We ran PBE0-D4//rev-vdW-DF2 on solid Mn(hfac)2(C3H6O)2 (C3H6O has SMILES CC(C)=O) (molecular crystal, space group Cc, an ordered model of a disordered crystal) (remark: the same calculation in rev-vdW-DF2 missed its lab check on differences between like compounds; melting and decomposition are ignored; this method overstates metal-organics' vapor pressures, on average over tenfold; a very soft mode may overstate the entropy and pressure) and found that its log10 VP (Pa, 25 °C) is -0.9, its log10 VP (Pa, 75 °C) is 2.4, its log10 VP (Pa, 125 °C) is 4.8, its log10 VP (Pa, 175 °C) is 6.7 and its sublimation temperature at 1 Torr vapor pressure is 343 K.